DFT results

Crystal  Space group  Functional  Rigidity modulus [GPa]  Young's modulus E [GPa]
B4TaZr  Immm  r2SCAN meta-GGA  227  536
Ba5Nb2O9  I4/mmm  r2SCAN meta-GGA  59  151
NiMnPt2O6  Cmmm  r²SCAN+U  76  203
Al2Te3  Imm2  r²SCAN+rVV10  18  46